Calculated properties

Ca$_3$ThPu$_2$N$_6$ (C2/m) by r2SCAN → Pu 5f PDOS per atom integrated over occupied states 4.9, DOS-weighted average of E − E$_{VBM}$ over occupied Pu 5f states -1.48 eV, N 2p PDOS per atom integrated over occupied states 4.2, DOS-weighted average of E − E$_{VBM}$ over occupied N 2p states -2.45 eV
Ba$_2$MgSnTe$_5$ (Cmc2$_1$) by r²SCAN+rVV10 → Ba 5p PDOS per atom integrated over occupied states 6.0, DOS-weighted average of E − E$_{VBM}$ over occupied Ba 5p states -12.90 eV, Sn 5s PDOS per atom integrated over occupied states 1.4, DOS-weighted average of E − E$_{VBM}$ over occupied Sn 5s states -8.00 eV, Sn 5p PDOS per atom integrated over occupied states 2.3, Te 5s PDOS per atom integrated over occupied states 1.8
FeCo$_2$Ni$_9$ (P4/mmm) by r2SCAN → Fe 3d PDOS per atom integrated over occupied states 6.6, mean energy of the filled iron 3d states measured from the Fermi level -3.81 eV, Co 3d PDOS per atom integrated over occupied states 7.7, mean energy of the filled cobalt 3d states measured from the Fermi level -3.09 eV, Ni 3d PDOS per atom integrated over occupied states 8.8, mean energy of the filled nickel 3d states measured from the Fermi level -2.51 eV
Cs$_2$MoO$_2$S$_2$ (C2/c) by r²SCAN+rVV10 → Cs 5p PDOS per atom integrated over occupied states 6.0, DOS-weighted average of E − E$_{VBM}$ over occupied Cs 5p states -7.13 eV, Mo 4d PDOS per atom integrated over occupied states 4.1, DOS-weighted average of E − E$_{VBM}$ over occupied Mo 4d states -3.78 eV, O 2p PDOS per atom integrated over occupied states 4.8, DOS-weighted average of E − E$_{VBM}$ over occupied O 2p states -3.09 eV
NiCoP$_4$O$_{12}$ (C2/c) by r²SCAN+U → O 2p PDOS per atom integrated over occupied states 5.0, DOS-weighted average of E − E$_{VBM}$ over occupied O 2p states -3.85 eV
Pd$_9$PtGa$_2$ (P4/mmm) by r2SCAN → Pd 4d PDOS per atom integrated over occupied states 9.3, mean energy of the filled palladium 4d states measured from the Fermi level -2.71 eV, Pt 5d PDOS per atom integrated over occupied states 9.0, mean energy of the filled platinum 5d states measured from the Fermi level -2.73 eV, Ga 4s PDOS per atom integrated over occupied states 1.2, mean energy of the filled gallium 4s states measured from the Fermi level -6.79 eV
Zr$_3$Cu$_2$ (I4/mmm) by r2SCAN → Zr 4d PDOS per atom integrated over occupied states 3.2, mean energy of the filled zirconium 4d states measured from the Fermi level -1.61 eV, Cu 3d PDOS per atom integrated over occupied states 9.7, mean energy of the filled copper 3d states measured from the Fermi level -3.46 eV
MnIr$_4$Ga$_3$ (Pmmm) by r2SCAN → Ga 4p PDOS per atom integrated over occupied states 2.2, mean energy of the filled gallium 4p states measured from the Fermi level -5.24 eV
ScRu$_4$Ge$_3$ (I4/mmm) by r2SCAN → Ge 4p PDOS per atom integrated over occupied states 2.6, mean energy of the filled germanium 4p states measured from the Fermi level -4.51 eV
ScZrInGa (P4mm) by r2SCAN → Sc 3d PDOS per atom integrated over occupied states 1.9, mean energy of the filled scandium 3d states measured from the Fermi level -1.52 eV, Zr 4d PDOS per atom integrated over occupied states 3.1, mean energy of the filled zirconium 4d states measured from the Fermi level -1.70 eV, In 5s PDOS per atom integrated over occupied states 1.1, mean energy of the filled indium 5s states measured from the Fermi level -6.04 eV
HfIr$_3$Ga$_2$ (P4/mmm) by r2SCAN → Hf 5d PDOS per atom integrated over occupied states 2.9, mean energy of the filled hafnium 5d states measured from the Fermi level -3.25 eV, Ir 5d PDOS per atom integrated over occupied states 8.0, mean energy of the filled iridium 5d states measured from the Fermi level -3.25 eV, Ga 4s PDOS per atom integrated over occupied states 1.0, mean energy of the filled gallium 4s states measured from the Fermi level -8.35 eV
Li$_5$AgS$_3$ (C2/c) by r2SCAN → Ag 4d PDOS per atom integrated over occupied states 9.9, DOS-weighted average of E − E$_{VBM}$ over occupied Ag 4d states -3.28 eV, S 3p PDOS per atom integrated over occupied states 5.3, DOS-weighted average of E − E$_{VBM}$ over occupied S 3p states -2.17 eV